ordered K₀.₅Cs₀.₅MgAs (P4mm) by DFT-PBEsol -> wavenumber of the lowest-lying optical phonon at the Brillouin zone centre (negative if imaginary) 67.77 cm^-1
RbCoSe2 (I-4m2) by DFT-r2SCAN -> wavenumber of the lowest-lying optical phonon at the Brillouin zone centre (negative if imaginary) 82.14 cm^-1
BaLa₃Pd intermetallic (I4mm) by DFT-PBEsol -> wavenumber of the lowest-lying optical phonon at the Brillouin zone centre (negative if imaginary) -44.07 cm^-1
HfZr2Pt3Zn3 (Amm2) by DFT-PBEsol -> wavenumber of the lowest-lying optical phonon at the Brillouin zone centre (negative if imaginary) 89.06 cm^-1
WTi₄ intermetallic (C2/m), on the lattice of WMo4 by DFT-PBEsol -> wavenumber of the lowest-lying optical phonon at the Brillouin zone centre (negative if imaginary) 97.10 cm^-1
magnesium titanate (Cmcm), on the lattice of MgSiO3 by DFT-HSE06 -> wavenumber of the lowest-lying optical phonon at the Brillouin zone centre (negative if imaginary) 64.20 cm^-1
sodium silver chloride NaAg₄Cl₅ (I4/mmm), +1.5% uniaxial strain along [001] by DFT-HSE06 -> wavenumber of the lowest-lying optical phonon at the Brillouin zone centre (negative if imaginary) 25.30 cm^-1
HfZr2TiO8 (P-42m), -1% biaxial strain in the (100) plane by DFT-r2SCAN -> wavenumber of the lowest-lying optical phonon at the Brillouin zone centre (negative if imaginary) 114.8 cm^-1, mean clamped-ion dielectric constant 5.244, long-wavelength refractive index n∞ averaged over polarisation directions 2.290
chalcopyrite silver gallium sulfide, -1.5% biaxial strain in the (001) plane by DFT-PBEsol -> wavenumber of the lowest-lying optical phonon at the Brillouin zone centre (negative if imaginary) 34.95 cm^-1
SrGe₂Te₃ (P-3m1) by rev-vdW-DF2 -> wavenumber of the lowest-lying optical phonon at the Brillouin zone centre (negative if imaginary) -57.75 cm^-1
Ti₃Sn intermetallic (Pm-3m) by vdW-DF-cx -> wavenumber of the lowest-lying optical phonon at the Brillouin zone centre (negative if imaginary) 164.7 cm^-1
zinc cadmium aluminum telluride ZnCd₂Al₂Te₆ (P1) by PET-MAD-S 1.6 (machine-learned potential) -> wavenumber of the lowest-lying optical phonon at the Brillouin zone centre (negative if imaginary) 37.67 cm^-1
strontium telluride Sr₄Te₃ (R-3m), +2% uniaxial strain along [11-20] by PET-MAD-S 1.6 (machine-learned potential) -> wavenumber of the lowest-lying optical phonon at the Brillouin zone centre (negative if imaginary) 35.93 cm^-1
Sn₃As₂SeS₅ (P1), -1% biaxial strain in the (010) plane by PET-OMAD-S (machine-learned potential) -> wavenumber of the lowest-lying optical phonon at the Brillouin zone centre (negative if imaginary) 41.27 cm^-1
ordered CdS₀.₈Te₀.₂ (P3m1), on the lattice of Hg5S4Te by DFT-r2SCAN -> wavenumber of the lowest-lying optical phonon at the Brillouin zone centre (negative if imaginary) 15.15 cm^-1
L12 TiRh₃, -3% uniaxial strain along [001] by DFT-HSE06 -> wavenumber of the lowest-lying optical phonon at the Brillouin zone centre (negative if imaginary) 165.5 cm^-1